| Compound | Space group | System | Functional | Result |
|---|---|---|---|---|
| CaH2O2 | - | neutral vacant O site in a sheet, 35-atom cell | PBE | height between the outermost atoms 4.225 Å; mean outward shift of the defect site's first shell of neighbours -1.055 Å; largest shift of a host atom 1.055 Å |
| Ge2SSe | - | Al substituting for Ge (next to 2 S and 1 Se) in a sheet, 6.25% Al | PBEsol | height between the outermost atoms 3.215 Å; mean distance from the doped site to its 3 nearest neighbours 2.299 Å; change in area per atom 0.885 % |
| Al4TeSeS2 | - | neutral Se vacancy in a sheet, 32-atom cell | r²SCAN | height between the outermost atoms 5.168 Å; mean outward shift of the defect site's first shell of neighbours -0.222 Å; largest shift of a host atom 0.292 Å |
| Sn2ZrS6 | - | P substituting for S (next to 1 Sn and 2 Zr) in a sheet, 8.33% P | r²SCAN | height between the outermost atoms 3.138 Å; mean distance from the doped site to its 3 nearest neighbours 2.622 Å; change in area per atom 1.021 % |
| Al2SeS | - | neutral Se vacancy in a sheet, 36-atom cell | PBEsol | height between the outermost atoms 5.121 Å; mean outward shift of the defect site's first shell of neighbours -0.281 Å; largest shift of a host atom 0.347 Å |
| iron(II) sulfide | - | Li substituting for Fe in a sheet, 12.5% Li | LDA | height between the outermost atoms 2.435 Å; mean distance from the doped site to its 4 nearest neighbours 2.221 Å; change in area per atom 0.724 % |
| iridium oxide | - | neutral vacant Ir site in a sheet, 36-atom cell | r²SCAN | height between the outermost atoms 2.076 Å; mean outward shift of the defect site's first shell of neighbours 0.367 Å; largest shift of a host atom 0.369 Å |
| ScHO2 | Cmc21 | two-dimensional (2D) nanosheet, 3 layers | rev-vdW-DF2 | height between the outermost atoms 19.21 Å; mean spacing of the layers 6.490 Å |
| lithium hydroxide | - | neutral vacant H site in a sheet, 24-atom cell | r²SCAN | height between the outermost atoms 3.600 Å; mean outward shift of the defect site's first shell of neighbours 0.142 Å; largest shift of a host atom 0.142 Å |
| GaTe | - | neutral Ga vacancy in a sheet, 36-atom cell | PBE | height between the outermost atoms 5.280 Å; mean outward shift of the defect site's first shell of neighbours -0.651 Å; largest shift of a host atom 1.708 Å |
| GaSe | - | neutral Ga-on-Se antisite in a sheet, 36-atom cell | PBEsol | height between the outermost atoms 4.894 Å; mean outward shift of the defect site's first shell of neighbours 0.135 Å; largest shift of a host atom 0.166 Å |
| Bi3Se4 | - | Cl substituting for Se (6-fold site) in a sheet, 1 in 16 | PBE | height between the outermost atoms 10.45 Å; mean distance from the doped site to its 6 nearest neighbours 3.155 Å; change in area per atom -1.788 % |